Simulation summary

ErFe₂B₂ (1 0 0) surface (I4/mmm, #139), 3.6-Å-thick slab / PBEsol+SOC / surface formation energy 2.39 J/m2
Ta2WMo3N4 (P4mm), (110) surface, 6.4 Å film / r2SCAN meta-GGA / computed Eg 0.00 eV
Ca₂MgRh₄As₃ (P4̄m2, #115), bismuth substitutional on arsenic (4-fold site), 1/12 substitution / DFT (PBEsol) / DOS near EF (about ±0.4 eV) 0.463 states/eV per atom
Ta₃WC₄ (C2/m, #12) / DFT (PBEsol) / V/N 10.8 Å3/atom
Sc4HfN5 (Immm), (010) surface, 8.9 Å film / DFT (PBEsol) / DOS near EF (about ±0.2 eV) 0.143 states/eV per atom
PtPdZn4 (C2/m) / HSE06 hybrid DFT / DOS near EF (about ±0.2 eV) 0.228 states/eV per atom
Sc₄RhPd₃ (P4/mmm, #123) / mBEEF / DOS near EF (about ±0.2 eV) 0.526 states/eV per atom
V₄O₂HF₇ (P1, #1) / DFT (PBEsol) / aggregate shear-wave velocity VS 3.251 km s⁻¹ / elastic Debye temperature θD 479.4 K
FeCo₂Ni (112̄0) surface (R3m, #160), 4.9-Å-thick slab / EAM (force field) / surface formation energy 2.09 J/m2
Y₆Bi₃TeSe₂ (0 1 0) surface (C2/m, #12), 12.8-Å-thick slab / HSE06 hybrid DFT / computed Eg 0.00 eV
Hg₄ZnSe₂Te₃ (Cm, #8), neutral vacancy on the mercury sublattice (site 2 of 4), relative to the pure elements, supercell of 30 atoms / MS1 (remark: doubtful: it includes the strain energy of another functional's geometry) / E_f 1.43 eV
Ni₅Al₂Ge (C2/m, #12), silicon substitutional on germanium, 1/4 substitution / r2SCAN+rVV10 (remark: doubtful: it includes the strain energy of another functional's geometry) / substitution energy -0.58 eV
Sr₄Cu₄Sc₃AlN₄ (I4mm, #107) / r2SCAN meta-GGA / crystal density 4.449 g cm⁻³ / average nearest-neighbor distance 2.217 angstrom / unit cell dimension a 5.488 angstrom / length of lattice vector c 20.39 angstrom / mean nearest-neighbour distance of Al 1.793 angstrom / mean nearest-neighbour distance of Sc 1.931 angstrom
YAgSe₂ (1 0 0) surface (P4̄2₁m, #113), 9.9-Å-thick slab / TASK / ionization potential (IP) 6.21 eV
MoAl₄ (1 0 0) surface (I4/m, #87), 9.8-Å-thick slab / r2SCAN meta-GGA / DOS near EF (about ±0.2 eV) 0.453 states/eV per atom
ordered In₀.₆₂₅Ga₀.₃₇₅Se (Pm, #6), antimony substitutional on selenium (site 8 of 8), 1/16 substitution / SOGGA11 / computed largest gap near EF 0.618 eV / computed occupied-unoccupied gap 0.000 eV